{"compound": "amorphous InGaZnO₄ quenched at 3 K/ps", "system": "Zn atom (bonded to 4 O; 3.53 Å from the defect) at interstitial H (charge -1; as a hydroxyl; nearest metals Ga at 2.4 Å, In at 2.5 Å, Zn at 2.6 Å, In at 2.6 Å and Ga at 3.5 Å)", "method": "r2SCAN", "remark": "such values missed their lab check; a learned potential made the glass; metals trap two of the electrons, and in HSE06 such forms are almost never as stable as charge +1; includes a lasting rearrangement of the glass", "⁶⁷Zn quadrupolar coupling constant C_Q [MHz]": -24.6, "η_Q": 0.13}
{"compound": "amorphous In-Zn oxide (In:Zn = 1:3)", "system": "Zn atom (bonded to 4 O; to 5 O without the defect; 2.45 Å from the defect) at an O vacancy (charge +2; the missing O was bonded to 2 In and 2 Zn; nearest metals Zn at 1.8 Å, Zn at 2.4 Å, In at 2.6 Å, Zn at 2.6 Å and In at 2.7 Å)", "method": "HSE06 on r2SCAN geometries", "remark": "such values missed their lab check; a learned potential made the glass", "⁶⁷Zn quadrupolar coupling constant C_Q [MHz]": 21.9}
{"compound": "amorphous indium gallium zinc oxide with an atomic ratio of In:Ga:Zn = 1:1:2", "system": "Zn atom (bonded to 4 O at 1.94 to 2.02 Å) (the lower in coupling of 2 such), defect-free, melt-quenched sample 1", "method": "r2SCAN with semicore states", "remark": "such values missed their lab check; a learned potential made the glass", "⁶⁷Zn quadrupolar coupling constant C_Q [MHz]": -11.4}
{"compound": "amorphous indium gallium zinc oxide with an atomic ratio of In:Ga:Zn = 1:3:6", "system": "Zn atom (bonded to 4 O; to 5 O without the defect; 2.88 Å from the defect) at an O vacancy holding one H (charge +1; as H on metal; the missing O was bonded to 1 Ga and 3 Zn; nearest metals Zn at 1.7 Å, Zn at 1.9 Å, Zn at 2.2 Å, Ga at 2.9 Å and Zn at 2.9 Å)", "method": "r2SCAN", "remark": "such values missed their lab check; a learned potential made the glass", "⁶⁷Zn quadrupolar coupling constant C_Q [MHz]": 45.1, "η_Q": 0.28}
{"compound": "a-Ga-Zn-O (cation ratio Ga:Zn = 1:5)", "system": "Zn atom (bonded to 4 O at 1.90 to 2.04 Å), defect-free, melt-quenched sample 2", "method": "r2SCAN with semicore states", "remark": "such values missed their lab check; a learned potential made the glass", "⁶⁷Zn quadrupolar coupling constant C_Q [MHz]": -14.1}
{"compound": "amorphous indium gallium zinc oxide with an atomic ratio of In:Ga:Zn = 3:1:2", "system": "Zn atom (bonded to 4 O at 1.93 to 2.02 Å), defect-free, melt-quenched sample 4", "method": "HSE06 on r2SCAN geometries", "remark": "such values missed their lab check; a learned potential made the glass", "⁶⁷Zn quadrupolar coupling constant C_Q [MHz]": 17.2}
{"compound": "amorphous In-Ga-Zn oxide (In:Ga:Zn = 1:3:2)", "system": "Zn atom (bonded to 4 O; 2.50 Å from the defect) at interstitial H (charge +1; as a hydroxyl; nearest metals Zn at 2.4 Å, Zn at 2.5 Å, In at 2.6 Å, Zn at 2.7 Å and Zn at 3.0 Å)", "method": "LAK on r2SCAN geometries", "remark": "such values missed their lab check; a learned potential made the glass", "⁶⁷Zn quadrupolar coupling constant C_Q [MHz]": -20.9}
{"compound": "amorphous In-Ga-Zn oxide (In:Ga:Zn = 5:1:6)", "system": "Zn atom (bonded to 3 O and 1 H; to 4 O without the defect; 1.86 Å from the defect) at an O vacancy holding one H (charge +1; as H on metal; the missing O was bonded to 1 In, 1 Ga and 1 Zn; nearest metals Ga at 1.8 Å, Zn at 2.0 Å, In at 2.5 Å, Zn at 3.3 Å and In at 3.8 Å)", "method": "LAK on r2SCAN geometries", "remark": "such values missed their lab check; a learned potential made the glass", "⁶⁷Zn quadrupolar coupling constant C_Q [MHz]": 25.2}